{"compound": "initially bare Al(111), then modified (added Cl: 14.5 per nm²)", "system": "recoil ejection of AlCl from the surface, kick along the outward normal to the group fragment of 1 Al and 1 Cl as a whole with ligands that it shared with its neighbours, which has 8 Al-Al and 1 Cl-Al bonds to the surface and whose Al lies 5.68 Å below the highest atom, 0.83 nm² cell at 0 K", "method": "RPBE on r²SCAN geometries", "remark": "the same calculation in r2SCAN missed its lab check on differences between elements' cohesive energies", "frozen-atom removal energy (to take neutral fragment of 1 Al and 1 Cl far away with every atom frozen) [eV]": 3.76}
{"compound": "zinc-blende GaP", "space_group": "#216", "system": "gallium vacancy next to an interstitial hydrogen atom, charge 0, spin 1, about C3v symmetry, nucleus: Ga with 4 P at 2.36 Å, 4.6 Å from the atom with the most spin, mean of 3 alike", "method": "r²SCAN on HSE06 geometries", "spin density integrated over the atom's Voronoi cell [electrons]": -0.002}
{"compound": "Al-N bond oxidation in an aqueous medium with H2O2 as the oxidizing agent (AlN represented by an AlCl2(H2O)-NH2 cluster)", "system": "1 M etchant, +3 explicit H2O, multi-step oxidation", "method": "ωB97M-V/C-PCM//B3LYP-D4", "remark": "this method missed its lab check; the change with temperature is unreliable; B3LYP-D4 and ωB97M-V disagree, so the saddle may be misplaced; probably too high, as this functional overestimates saddles with a long O-O bond; the metal has fewer neighbors than in many solids, so may react far more easily than its film; the metal may hold too few waters; ωB97M-V's barriers on metals are below measured ones", "log10 k (Eyring, per bond, k in s⁻¹, 80 °C, 1 M etchant)": -12.3}
{"compound": "amorphous InGaZnO_x (In/Ga/Zn molar ratio 3/1/1)", "system": "O atom (bonded to 3 In and 1 Zn; 3.37 Å from the defect) at interstitial H (charge +1; as a hydroxyl; nearest metals In at 2.5 Å, Ga at 2.6 Å, In at 2.7 Å, In at 2.7 Å and In at 2.7 Å)", "method": "HSE06 on r²SCAN geometries", "remark": "such values missed their lab check; a learned potential made the glass", "C_Q(¹⁷O) [MHz]": -1.31}
{"compound": "Hf-site In near the a-HfO2/a-In2O3 interface", "system": "5.4 Å deep in the a-HfO2 layer measured from interface 1, bonded to 7 O", "method": "HISS", "remark": "one site in one model; a metastable level in HSE06; the same calculation in HSE06 missed its lab check", "trap energy ET − EV for the 0/-1 transition, with respect to the a-In2O3 valence band [eV]": 1.15}
{"compound": "fluorinated m-HfO2(-111) at a coverage of 18.3 F atoms nm⁻²", "system": "surface Hf atom (bonded to 4 F and O, and to 2 N of the adsorbate; 0.1 Å below the adsorbate-free surface's top heavy atom) beside intact adsorbed SiH(NMe2)3, surface concentration Γ = 0.76 nm⁻²", "method": "HSE06 ΔSCF on r²SCAN+rVV10 geometries", "remark": "its lab check passed, but had no case like this; the surface is metastable, as it has a lower form; its calibration, in a metal, may not carry over; a bond of the surface opens; less sure for a transition metal in a compound", "BE(Hf 4f7/2) relative to E_vac of the surface prior to adsorption (single-line experimental calibration) [eV]": 25.01}
{"compound": "an extra Li atom in amorphous Ta39Al14N47", "system": "relaxed from the largest voids, mean over sites", "method": "r2SCAN meta-GGA", "remark": "a learned potential made the glass", "Bader charge of Li at the transition state of the easiest hop [e]": 0.85, "QTAIM atomic volume of Li at the saddle point of the hop with the smallest migration barrier [Å³]": 2.7, "m_Li at the transition state (TS) of the lowest-barrier hop [μ_B]": 0, "distance from Li to its nearest atom at the easiest hop's saddle [angstrom]": 1.86}
{"compound": "Cl-for-Co substitution at the coincidence-site-lattice interface of CoSi2(111) (Si-terminated) and Ru(0001)", "system": "one solute atom per 0.86 nm², with Ru strained 2% and 2% to fit a 7:13 surface-cell match at 5.2° rotation", "method": "r2SCAN meta-GGA", "remark": "not checked against measurements; an idealized interface, with no sites tried inside the Ru", "E_seg at the most stable segregation site, relative to a substitutional site in bulk CoSi2 (negative if bound) [eV]": -0.85}
{"compound": "amorphous In-Ga-Zn oxide (In:Ga:Zn = 10:1:1)", "system": "Ga atom (bonded to 6 O; 3.44 Å from the defect) at an O vacancy (charge +2; the missing O was bonded to 4 In; nearest metals In at 2.0 Å, In at 2.2 Å, In at 2.3 Å, In at 2.3 Å and Ga at 3.4 Å)", "method": "r2SCAN meta-GGA", "remark": "not checked against measurements; a learned potential made the glass; without the cell's charged background, about 0.2 eV higher per unit of positive charge; with the core hole its sign may differ", "ΔEB(Ga 1s, initial state) with respect to the pristine-film Ga average [eV]": -0.41, "initial-state gallium 1s core-electron binding energy minus that of the same atom without the defect [eV]": -0.02}
{"compound": "amorphous InGaZnO_x (In/Ga/Zn molar ratio 3/2/1)", "system": "O atom (bonded to 3 In and 1 Ga; 3.65 Å from the defect) at an O vacancy (charge 0; the missing O was bonded to 3 In and 1 Ga; nearest metals In at 1.9 Å, In at 2.1 Å, In at 2.4 Å, Ga at 2.4 Å and Ga at 3.7 Å)", "method": "r2SCAN meta-GGA", "remark": "such values missed their lab check; a learned potential made the glass; it may ionize in a larger cell", "C_Q(¹⁷O) [MHz]": 5.42, "asymmetry parameter η of the electric field gradient tensor": 0.39}
{"compound": "bare β-Si3N4(0001)", "system": "O atom (bonded to C, and to Si of the surface; one of 2 alike) of intact adsorbed CoCp(CO)2, coverage 0.67 per nm²", "method": "HSE06 ΔSCF on r²SCAN+rVV10 geometries", "remark": "its lab check passed, but had no case like this; the surface is metastable, as it has a lower form", "BE(O 1s) relative to E_vac of the surface prior to adsorption (single-line experimental calibration) [eV]": 538.00}
{"compound": "InP", "space_group": "#216", "system": "indium vacancy in the phosphorus core of the 90° Shockley partial, Burgers vector 1/6⟨112⟩, line along ⟨110⟩, glide plane (111), core structure: glide set, with the double-period reconstruction, one defect per 16.7 Å of line", "method": "r2SCAN meta-GGA", "remark": "this method missed its lab check in Si; includes the potential of a charged line, which depends on the cell; a neighbour fills the vacancy at the core or in the bulk", "binding energy to the dislocation (positive = attractive) at a Fermi level 0.49 eV above the VBM [eV]": 1.51, "binding energy to the dislocation (positive = attractive) at a Fermi level 1.03 eV above the VBM [eV]": 1.83}